Computed values

Crystal	Symmetry	Case	Theory	Remark	Result
dicalcium diborate	P21/c, No. 14	electrons in the conduction band	r2SCAN + SOC	-	thermopower at 300 K for a doping level of 1e+18 cm⁻³ -413 uV/K; thermopower at 300 K for a doping level of 1e+19 cm⁻³ -221 uV/K; thermopower at 300 K for a doping level of 1e+20 cm⁻³ -73 uV/K
Ga10PtSr3O20	C2/m, No. 12	-	DFT-r2SCAN	-	ε(0) 13.9
PaBa2O4	Pbam, No. 55	-	DFT-r2SCAN	-	rms vibrational amplitude of barium along a single axis at T = 298 K 0.085 Å; rms vibrational amplitude of protactinium along a single axis at T = 298 K 0.070 Å; rms vibrational amplitude of oxygen along a single axis at T = 298 K 0.097 Å
CrAsO4	Pnma	-	r2SCAN+U	-	Cr-projected ⟨ωph⟩ 310 1/cm; As-projected ⟨ωph⟩ 329 1/cm; O-projected ⟨ωph⟩ 497 1/cm
rock salt lanthanum monoselenide	Fm-3m, No. 225	-	DFT-r2SCAN	-	Tc with μ* = 0.10 1.0 K; Tc with μ* = 0.16 0.23 K
NbMg2N3	C2/c, No. 15	at 300 K	DFT-r2SCAN	-	κ-weighted median phonon group velocity for transport along the most conductive direction 4.0 km s⁻¹; τ_median of heat carriers along the axis of largest κ 24 ps
BiLaSrBaO6	P-1, No. 2	electrons in the conduction band	HSE06 + SOC	-	thermopower at 900 K for a doping level of 1e+18 cm⁻³ -645 uV/K; thermopower at 900 K for a doping level of 1e+19 cm⁻³ -447 uV/K; thermopower at 900 K for a doping level of 1e+20 cm⁻³ -258 uV/K; thermopower at 900 K for a doping level of 1e+21 cm⁻³ -105 uV/K
Ta7LuO19	P-6c2, No. 188	at 300 K	DFT-r2SCAN	-	Λ_median of heat-carrying phonons 3.9 nm; median group speed of heat-conducting phonon modes 2.5 km s⁻¹; median lifetime of the phonons responsible for heat conduction 1.8 ps
BeZn4S5	I-4m2, No. 119	-	DFT-r2SCAN	-	sum of the 0 K compliance matrix elements S11 and S12 9.46 1/TPa; elastic compliance S13 at 0 K -5.17 1/TPa; elastic compliance S33 at 0 K 14.2 1/TPa
Ga2CuAgTe2Se2	C2, No. 5	holes	r2SCAN + SOC	The undoped crystal's own electrons and holes change the coefficient by 10 μV/K or more up to 10¹⁸ per cm³ at 600 K and up to 10¹⁹ at 900 K, and the second set's often at heavier doping and lower temperature too. Those values, of which some even have their sign reversed, hang on the gap, and on giving electrons and holes the same relaxation time. r2SCAN usually makes a gap too narrow. HSE06 gives these bands a gap of 1.07 eV	thermopower at 900 K for a doping level of 1e+18 cm⁻³ -82 uV/K; thermopower at 900 K for a doping level of 1e+19 cm⁻³ 419 uV/K; thermopower at 900 K for a doping level of 1e+20 cm⁻³ 281 uV/K; thermopower at 900 K for a doping level of 1e+21 cm⁻³ 134 uV/K
AgNd3SiS7	P63, No. 173	at 600 K	DFT-r2SCAN	-	Λ_median of heat-carrying phonons 14 nm; median group speed of heat-conducting phonon modes 2.4 km s⁻¹; median lifetime of the phonons responsible for heat conduction 6.7 ps
Cr3(PO4)2	P21/c	-	r2SCAN+U	-	square root of the a-axis mean-square displacement of O at 298 K 0.092 Å; u_rms(O) along b at 298 K 0.082 Å; square root of the c-axis mean-square displacement (MSD) of O at 298 K 0.091 Å